Simulation summary

According to r²SCAN, Y6N5F (C2/m) (+1% biaxial strain in the (001) plane) has a distance from nitrogen to the furthest atom in its first coordination sphere of 2.496 Å and a lattice strain perpendicular to the (001) planes of -0.545 %.

According to HSE06+D3, C13H6Cl2N3O2 (P21/c) (-4.5% biaxial strain in the (001) plane) has a distance from nitrogen to the furthest atom in its first coordination sphere of 1.157 Å.

At the HSE06+D3 level, C₁₄H₁₄N₄O₄ (P1̄, no. 2) (+3% (100) biaxial strain) shows a distance from nitrogen to the furthest atom in its first coordination sphere of 1.415 Å.

At the r²SCAN+D3(BJ) level, B₃In₃N₄P₂ (Amm2, no. 38) (5 GPa) shows a distance from nitrogen to the furthest atom in its first coordination sphere of 1.585 Å and a volumetric strain of -10.30 %.

According to HSE06, As₃Ga₅NP (Cm, no. 8) (2 GPa) has a distance from nitrogen to the furthest atom in its first coordination sphere of 2.140 Å and a volumetric strain of -2.160 %.

According to r²SCAN+D3(BJ), C14H22Cl2Cu2N4O2 (P-1) (at 2 GPa) has a distance from nitrogen to the furthest atom in its first coordination sphere of 1.444 Å and a volumetric strain of -10.09 %.

According to r²SCAN, Mo₃N₄W (C2/m, no. 12) (+2% uniaxial deformation along [001]) has a distance from nitrogen to the furthest atom in its first coordination sphere of 2.246 Å and a ⟨ε⊥⟩ of -0.455 %.

According to HSE06+D3, C₈H₂₀Cu₂I₂N₄S₄ (P1̄, no. 2) has a distance from nitrogen to the furthest atom in its first coordination sphere of 1.017 Å.

At the r²SCAN level, Ga2Al2N3P (Cm) (-1% uniaxial strain along [001]) shows a distance from nitrogen to the furthest atom in its first coordination sphere of 2.125 Å and a ⟨ε⊥⟩ of 0.225 %.

According to r²SCAN+rVV10, C₆H₈Cl₂N₂Pd (P2/c, no. 13) (-1% (010) biaxial strain) has a distance from nitrogen to the furthest atom in its first coordination sphere of 1.029 Å.

According to r²SCAN+D3(BJ), C₂N₂S₂Se (Pnma, no. 62) has a distance from nitrogen to the furthest atom in its first coordination sphere of 1.163 Å.

According to r²SCAN+D3(BJ), C18H8N4Te2 (C2/m) (-1% biaxial strain in the (001) plane) has a distance from nitrogen to the furthest atom in its first coordination sphere of 1.364 Å and a lattice strain perpendicular to the (001) planes of 0.389 %.

According to r²SCAN, LaMn₂NSi (Cmcm, no. 63) (+0.75% uniaxial deformation along [100]) has a distance from nitrogen to the furthest atom in its first coordination sphere of 1.923 Å and a ⟨ε⊥⟩ of -0.196 %.

According to PBEsol, LaMn₂NSi₂ (Cmmm, no. 65) (+1% uniaxial deformation along [100]) has a distance from nitrogen to the furthest atom in its first coordination sphere of 1.983 Å and a ⟨ε⊥⟩ of -0.179 %.

At the r²SCAN level, BaHNSr (Cm, no. 8) (+1% (010) biaxial strain) shows a distance from nitrogen to the furthest atom in its first coordination sphere of 2.797 Å and a lattice strain perpendicular to the (010) planes of -0.494 %.

At the r²SCAN+rVV10 level, H₈N₂S₂Si₄ (C2/c, no. 15) (-1% (100) biaxial strain) shows a distance from nitrogen to the furthest atom in its first coordination sphere of 1.468 Å and a lattice strain perpendicular to the (100) planes of 0.778 %.

At the HSE06+D3 level, C₁₀H₆Cl₂N₂S₂ (P1̄, no. 2) (3 GPa) shows a distance from nitrogen to the furthest atom in its first coordination sphere of 1.372 Å and a volumetric strain of -15.78 %.

According to r²SCAN+D3(BJ), C₅H₁₂N₂S (P2₁/c, no. 14) has a distance from nitrogen to the furthest atom in its first coordination sphere of 1.021 Å.

According to HSE06+D3, F₆NO₂V (Cmmm, no. 65) has a distance from nitrogen to the furthest atom in its first coordination sphere of 1.122 Å.

At the r²SCAN+rVV10 level, InB3N2P2 (Pmm2) (-3% biaxial strain in the (010) plane) shows a distance from nitrogen to the furthest atom in its first coordination sphere of 1.619 Å and a lattice strain perpendicular to the (010) planes of 0.369 %.

According to HSE06, Ca₄N₂Se (Cmcm, no. 63) (5 GPa) has a distance from nitrogen to the furthest atom in its first coordination sphere of 2.578 Å and a volumetric strain of -6.390 %.

At the HSE06+D3 level, C₁₀H₉N₃ (P1̄, no. 2) (1 GPa) shows a distance from nitrogen to the furthest atom in its first coordination sphere of 1.450 Å and a volumetric strain of -7.269 %.

At the HSE06+D3 level, C₆H₈N₈O₈ (C2/m, no. 12) (4.5 GPa) shows a distance from nitrogen to the furthest atom in its first coordination sphere of 1.400 Å and a volumetric strain of -13.53 %.

At the r²SCAN+D3(BJ) level, C₄H₄TlI₃N₂ (P1̄, no. 2) (-1.5% uniaxial deformation along [010]) shows a distance from nitrogen to the furthest atom in its first coordination sphere of 1.332 Å.

At the HSE06+D3 level, N (C2/c) (at 4 GPa) shows a distance from nitrogen to the furthest atom in its first coordination sphere of 1.101 Å and a volumetric strain of -29.38 %.

According to r²SCAN+D3(BJ), C₈H₁₀N₂O₃ (Cc, no. 9) (2 GPa) has a distance from nitrogen to the furthest atom in its first coordination sphere of 1.355 Å and a volumetric strain of -11.33 %.

At the HSE06 level, Al5BNP3As2 (Pm) (+2% biaxial strain in the (100) plane) shows a distance from nitrogen to the furthest atom in its first coordination sphere of 1.566 Å and a lattice strain perpendicular to the (100) planes of -1.169 %.

According to HSE06+D3, C12Cl8N4S2 (C2/m) (at 1 GPa) has a distance from nitrogen to the furthest atom in its first coordination sphere of 1.449 Å and a volumetric strain of -8.373 %.

At the r²SCAN level, Sc3HfN4 (Cmmm) (-3% uniaxial strain along [001]) shows a distance from nitrogen to the furthest atom in its first coordination sphere of 2.297 Å and a ⟨ε⊥⟩ of 0.588 %.

According to rev-vdW-DF2, NSbSe (P2₁/c, no. 14) (-1% (001) biaxial strain) has a distance from nitrogen to the furthest atom in its first coordination sphere of 1.112 Å and a lattice strain perpendicular to the (001) planes of 0.631 %.

According to r²SCAN+D3(BJ), CH₈N₄O₄Te (P1̄, no. 2) has a distance from nitrogen to the furthest atom in its first coordination sphere of 1.069 Å.

According to rVV10, C₂₈H₁₆N₂ (C2/c, no. 15) has a distance from nitrogen to the furthest atom in its first coordination sphere of 1.348 Å.